DFT results

formula & system & functional & remark & result \\
\hline
amorphous In-Ga-Zn oxide (In:Ga:Zn = 1:3:6) & In atom (neighbours O at 2.06, 2.08, 2.14, 2.23, 2.30 and 2.32 Å; nearest metal Zn at 3.01 Å; 4.32 Å from the defect) at an O vacancy holding two H (charge +1; as two H on metals; the missing O was bonded to 4 Zn; nearest metals Zn at 1.8 Å, Zn at 2.1 Å, Zn at 2.5 Å, Zn at 2.8 Å and Ga at 3.4 Å) & LAK on r²SCAN geometries & a learned potential made the glass; the structure isn't a minimum in HSE06; the isotropic part lacks core polarization; this form is never the stable one in HSE06 & isotropic hyperfine interaction with the indium-115 nucleus -82.0 MHz; ¹¹⁵In A-tensor principal value (smallest by absolute value) -79.0 MHz; ¹¹⁵In hyperfine coupling tensor principal component (intermediate in magnitude) -83.0 MHz; largest-magnitude principal value of the ¹¹⁵In hyperfine tensor -84.0 MHz \\
gas-phase reaction Si(CH3)3(N(CH3)2) + cyclo[OSiH2OSiH2OSiH2OSiH2] → Si(CH3)3(OSiH2OSiH2OSiH2OSiH2N(CH3)2) & second reactant: a molecular model of a siloxane ring of four Si; surface modeled: silica & ωB97X-D3(BJ) & - & interatomic distance of the former Si–N bond in the product 4.72 angstrom; Mayer bond order of the broken Si-N bond in the product 0.00; d(Si–O) of the new bond in the product 1.66 angstrom; Mayer bond order of the new Si-O bond in the product 1.02; d(Si–N) of the new bond in the product 1.70 angstrom; Mayer bond order of the new Si-N bond in the product 1.21 \\
pristine Rh(111) & S atom (bonded to O and 2 Cl, and to Rh of the surface) of intact adsorbed SOCl2, coverage 1.01 × 10¹⁴ cm⁻² & PBEsol ΔSCF on r²SCAN+rVV10 geometries & at best metastable, as a reacted form is lower & S 2p3/2 binding energy (referenced to the Fermi level, calibrated to one measured line) 165.25 eV \\
a-In-Zn-O (cation ratio In:Zn = 1:3) & Zn atom (bonded to 4 O at 1.92 to 2.03 Å), quenched, defect-free, sample ID 4 & LAK on r²SCAN geometries & such values missed their lab check; a learned potential made the glass & ⁶⁷Zn C_Q -14.2 MHz \\